Simulation summary

Calculations on tetragonal MoWNbSi6 (space group #107) with rSCAN yield a density of states within about 0.4 eV of the Fermi level of 0.212 states/eV per atom.
Calculations on a two-dimensional structure of orthorhombic SnPbO2 (space group #51) (1L nanosheet) with r2SCAN+rVV10 yield a mean distance to the nearest neighbour of 2.230 Å, a height between the outermost atoms of 2.566 Å, a lattice constant a of 5.425 Å and a lattice constant b of 5.445 Å.
Calculations on In_Si in hexagonal TaSiC2 (space group #186) (1 of 8 replaced) with GGA-PBE yield a substitution energy of 1.66 eV.
Calculations on a (110)-oriented surface of tetragonal CuNiTi (space group #107) (film thickness 8.9 Å) with GGA-PBE yield a density of states within about 0.2 eV of the Fermi level of 0.631 states/eV per atom.
With r²SCAN, we obtain for a two-dimensional structure of aluminum nitride (AlN) an ionization energy of 5.55 eV.
With r2SCAN+D3(BJ), we obtain for B_C in stage-1 LiC6 (5.56% B substitution) a density of states within about 0.4 eV of the Fermi level of 0.143 states/eV per atom.
With GFN1-xTB (tight binding), we obtain for cubic ordered AgBr0.75Cl0.25 (space group #215) a mean electron effective mass of 0.74 m_e.
Calculations on the (11-20) surface of InAl4P5 (space group R3m) (5.9 Å film) with GGA-PBEsol yield an ionization energy of 5.56 eV.
Calculations on As_Se in trigonal ordered ZnS0.5Se0.5 (space group #156) (biaxial ε∥ = +3% on (0001), 16.7% As) with B3LYP yield a computed widest gap near the Fermi level of 1.939 eV and a computed gap between filled and empty levels of 0.000 eV.
Calculations on a (110)-oriented surface of zinc-blende Si0.5Ge0.5 (H-passivated thin film, t = 21.8 Å) with GGA-PBE yield an ionization energy of 4.45 eV.
Calculations on a film, in (11-20) orientation, of TaVC2 (film thickness ~9 Å, {110}-oriented with respect to the parent cubic axes) with GGA-PBEsol yield a work function of 4.20 eV.
With GGA-PBE, we obtain for V_S^× (site 5 of 5) in monoclinic ordered Mg0.4Zn0.6S (space group #8) (30 atoms per supercell) a mean outward shift of the defect site's first shell of neighbours of -0.288 Å and a largest shift of a host atom of 0.494 Å.